Calculated properties

bare Cu(111) versus methylated amorphous SiO2 (a model of SiOCH), with 2.8 Si-CH3 and 1.4 OH per nm², initial uptake of (cyclopentadienyl)trimethoxohafnium with no inhibitor, precursor at 10 Pa by transition-state theory on r2SCAN+rVV10 (no better than guessing on published processes) (remark: this method missed its lab check on sticking probabilities; first steps on ideal surfaces, not a film's selectivity; one patch of a glass that a learned potential made; the limits are for a further step that takes 1 s or no time; the slab may have a lower form; this approach missed its lab check on selectivity) → lower limit of log10 of the uptake rate on Cu(111) over that on SiOCH (150 °C) -1.7, lower limit of log10 of the uptake rate on Cu(111) over that on SiOCH (250 °C) -4.5, lower limit of log10 of the uptake rate on Cu(111) over that on SiOCH (350 °C) -4.8, upper limit of log10 of the uptake rate on Cu(111) over that on SiOCH (150 °C) -0.2, upper limit of log10 of the uptake rate on Cu(111) over that on SiOCH (250 °C) -0.7, upper limit of log10 of the uptake rate on Cu(111) over that on SiOCH (350 °C) -0.5